DFT results

A P atom (bonded to 3 Cl, and to Ni of the surface) of intact adsorbed PCl3 on NiAl(110) (clean surface) (1.08 nm⁻² coverage) was studied in r2SCAN ΔSCF on r2SCAN+rVV10 geometries (remark: not checked against measurements; at best metastable, as a reacted form is lower), where its P 2p3/2 CLS relative to P coordinated to 3 Cl in an isolated PCl3 molecule, with the pre-adsorption surface work function added equals -2.86 eV, its initial-state (IS) shift of the P 2p3/2 core-electron binding energy from that of P attached to 3 Cl in gaseous PCl3, corrected by adding the adsorbate-free surface's work function equals 0.71 eV and its core-hole screening part of ΔE_B(P 2p3/2) relative to P coordinated by 3 Cl in PCl3(g), with the adsorbate-free work function Φ added equals -3.57 eV.
A P atom (in HP; bonded to H, and to 4 W of the surface) of reacted PH3 (split into HP (on W) and 2 × H (on W)) on bare W(110) (coverage 0.88 per nm²) was studied in PBEsol ΔSCF on r2SCAN+rVV10 geometries (remark: not checked against measurements; other products may be lower), where its P 2p3/2 CLS relative to P coordinated to 3 H in an isolated PH3 molecule, with the pre-adsorption surface work function added equals -2.78 eV.